GGA-PBE run on zinc blende aluminum phosphide (F-43m), applied [001]–[110] shear of +2.25% finished: calculated minimum vertical band gap = 3.101 eV; vs lab value: unstrained AlP (F-43m): smallest direct gap = 3.62 eV
GW (G₀W₀@PBEsol) run on AlInP2 (P-4m2), using the GaAlP2 cell parameters finished: calculated minimum vertical band gap = 1.907 eV; vs lab value: Al0.5In0.5P (alloy, F-43m): smallest direct gap = 2.61 eV (film, 6e+17 carriers per cm³, p-type cladding layer in laser structure, photoreflectance)
WC run on ZnPb2Se2Te (I4/mmm) finished: average DOS within approximately ±0.2 eV of the Fermi level = 0.140 states/eV per atom
HSE06@PBE run on HfSiC2 (P3m1), under 2 GPa finished: calculated band gap = 1.93 eV
GGA-PBEsol run on Al2GaSb2As (I-4m2) finished: m_h* (harmonic average over directions) = 0.110 m_e, shear modulus (VRH average) = 32.48 GPa, polycrystalline Young's modulus (Hill) = 82.21 GPa, elastic modulus C11 = 108.8 GPa, elastic modulus C12 = 24.47 GPa
HSE06@PBE run on Al2HgTe4 (I-4) finished: calculated minimum vertical band gap = 1.921 eV
SevenNet-0 (machine-learned potential) run on TiNb2C3 (P-3m1) finished: formation enthalpy = -0.67 eV/atom
GGA-PBEsol run on cristobalite-type BPO4 (I-4), +1% biaxial strain in the (001) plane finished: polycrystalline shear wave velocity = 4.663 km s⁻¹, Debye temperature (elastic) = 686.5 K
r²SCAN run on Zr3RuN4 (I4/mmm) (remark: without LO-TO splitting) finished: highest optical phonon frequency at Γ = 573 cm⁻¹
HSE06@PBE run on antifluorite potassium telluride finished: calculated band gap = 2.93 eV
SCAN run on LiF (lithium fluoride) (Fm-3m), ε_biax = -0.5% in the (111) plane finished: electron effective mass = 0.87 m_e
PET-OMAD-S (machine-learned potential) run on Ga2PSb (P-4m2) finished: formation enthalpy = -0.20 eV/atom